Simulation summary

trigonal MoReS4 (P-3m1, No. 164), at 6 GPa / PBE+D3(BJ) / relative volume change -8.161 %
orthorhombic Pd5AuSn2 (Amm2, No. 38) / revTPSS / density of electronic states g(E) within roughly 0.2 eV on either side of the Fermi level 0.367 states/eV per atom